Simulation summary

crystal	symmetry	system	theory	remark	electronic density of states near the Fermi level (within about 0.2 eV) [states/eV per atom]
Li$_2$ScTa	Pmm2	+1.5% uniaxial deformation along [100], cell otherwise fixed	vdW-DF2	doubtful: the average over energy may be far from the value at the Fermi level itself, and can even change the other way	0.940